DFT results

Rb2ZnSi3O8 (P1) by DFT (r2SCAN) → atomic volume 15.2 Å³/atom
CaCrNiAs2 (I-4m2) by DFT (r2SCAN) → bulk modulus K 70 GPa